Computed values

At the PET-OMAD-S (machine-learned potential) level, AlIn₃PNSb₂ (Pmm2) (1 + 1 superlattice) shows a ΔH_f of 0.0 eV/atom.

According to DFT-r2SCAN, AgCoFe₂ (Pmmm) (remark: doubtful: it includes the strain energy of another functional's geometry) has a ΔH_f of 0.2 eV/atom.

At the DFT-PBE level, AlCuCoV (P4mm) shows a density of 6.683 g/cc, a mean nearest-neighbor separation of 2.502 Å, a unit cell dimension a of 2.759 Å, a unit-cell parameter c of 6.540 Å and an average distance from V to its 14 nearest neighbors of 2.726 Å.

According to PET-MAD-S 1.6 (machine-learned potential), AlGa₃Sb₂As₂ (Pmm2) (2 + 2 superlattice) has a ΔH_f of -0.3 eV/atom.